Q: What does rev-vdW-DF2 give for 2H-SiC (P6_3mc, hexagonal) (wurtzite-type initial configuration)?
A: The total energy with respect to the R3m structure is -765.4 meV/atom.

Task: estimate the vdW-DF-cx result for 4H-ZnS.
Answer: total energy with respect to the R3m structure 0.04 meV/atom